DFT results

When triclinic Nd2(C2H10N2)(SO4)4 [P-1] is calculated with r²SCAN+D4, the shear modulus is 21 GPa and the Young's modulus is 55 GPa.

We ran r²SCAN+rVV10 on Lu2Y2C3 [C2] and found that its shear modulus is 36 GPa and its Young's modulus is 95 GPa.